DFT results

Task: estimate the r²SCAN result for a neutral Ni vacancy (9-fold site) in HfNiAl (P-62m) (27-atom cell).
Answer: density of states N(E) averaged over approximately E_F ± 0.4 eV 0.482 states/eV per atom